Computed values

* hydroxylated monoclinic ZrO2(-111), with 4.5 bridging OH per nm², C atom (in C6H18N3O3Zr; bonded to 3 H and N; one of 5 alike) of the adsorbed product of the step O-Zr(NMe2)3* + O3 → O-Zr(NMe2)2(NMeCH2-OOOH)* (earlier: Zr(NMe2)4 binds at O-H and loses NMe2 as HNMe2), coverage 0.75 per nm²: PBEsol ΔSCF on r2SCAN+rVV10 geometries (remark: its lab check passed, but had no case like this; the product may have lower forms) core-level C 1s binding energy (from the vacuum level of the adsorbate-free surface, calibrated to one measured line) 290.44 eV
* Si-N cleavage reaction in the SiN_x wet etch by aqueous HF (model cluster Si(NH2)2F-NHSiH3), no further explicit waters, etchant at 1 mol/L, associative path: ωB97M-V/SMD//B3LYP-D4 (remark: this method missed its lab check; the change with temperature is unreliable; probably overstates the barrier, as another protonated group would leave first; ωB97M-V's Si-N barriers are far below those from measured etch rates) Gibbs energy barrier at 80 °C (largest rise from the reactants or any minimum reached first, even off the path) 125.8 kJ/mol, log10 of the Eyring rate per bond in s⁻¹ (80 °C, 1 mol/L of etchant) -5.7
* amorphous SiO2 with 4.1×10¹⁴ OH/cm², reaction OH* + tBuCOOH → O2CtBu* + H2O (tBuCOOH = pivalic acid), cell footprint 1.45 nm²: HSE06-D3(BJ)//r2SCAN+rVV10 (remark: not checked against measurements; one patch of a glass that a learned potential made; the slab has a lower form) reaction energy (from the separated reactants to the adsorbed products) -0.43 eV, reaction energy (from the separated reactants to the separated products) -0.16 eV, desorption energy of the gaseous product 0.28 eV
* cobalt disilicide (space group No. 225), suspended (111)-oriented film, 1.74 nm in thickness,, atomic layers: 17, termination: Si on both faces, as-cut spacing to next Si layer: 1.53 Å: RPBE on rescaled r2SCAN geometries density of states at the Fermi level 0.357 states/(eV atom)
* gas-phase negative ion formation via e⁻ + TeOBr → TeO⁻ + Br: B2GP-PLYP-D3(BJ)//ωB97X-D3(BJ) (remark: not checked against measurements) thermochemical threshold energy at 0 K 0.40 eV
* tantalum phosphide (space group No. 109), freestanding [100]-oriented nanowire, 0.6 nm in diameter,, 6 atoms/cell, cell formula Ta3P3, 300 K, I ∥ wire axis: RPBE on rescaled r2SCAN geometries (remark: not checked against measurements) ballistic conductance 5.00 G₀, ballistic conductance per cross-sectional area 1.34 ×10¹⁵ S/m², ratio to the bulk's ballistic conductance per area 26.6, ratio to the bulk's conductivity (at the same constant relaxation time) 28.1
* interstitial O near the interface of amorphous HfO2 on amorphous InGaZn4O7, 1.2 Å into the amorphous HfO2 from interface 1, bonded to 2 O at charge +2, bonded to 2 Hf + 1 Zn at charge -2: HISS (remark: one site in one model; a metastable level in HSE06; its depth differs with its charge; the same calculation in HSE06 missed its lab check) transition level above valence band of amorphous InGaZn4O7 (+2/+1) 2.07 eV
* SiI4 adsorbate on PtSi(011) with Si termination, indexed with axes b < a < c: detailed balance with unit sticking on r2SCAN+rVV10//rev-vdW-DF2 (remark: the same calculation in rev-vdW-DF2 missed its lab check on binding energies; a pose with a barely broken bond is lower; some starts fell apart, so it may be short-lived) log10 of the desorption rate constant in s⁻¹ (200 °C) 9.4, log10 of the desorption rate constant in s⁻¹ (300 °C) 10.7, log10 of the desorption rate constant in s⁻¹ (400 °C) 11.5